Calculated properties

rev-vdW-DF2 predicts that MoO₂Br adsorbed on O-precovered (11.8 nm⁻²) Si-terminated Mo₃Si(110) (surface cell area 1.35 nm²) (remark: the surface itself rearranges; the layer rearranges into a higher form than its reference, and a lower one may exist; the layer has a lower arrangement that the search missed) has a shortest bond from adsorbate Mo to surface Si of 2.41 Å, a shortest bond from adsorbate Mo to surface Mo of 2.79 Å, a shortest bond from adsorbate O to surface Si of 1.66 Å, a shortest bond from adsorbate O to surface Mo of 2.26 Å, a Mo-Br bond length within the adsorbate of 2.44 Å and a longest Mo-O bond length within the adsorbate of 2.05 Å.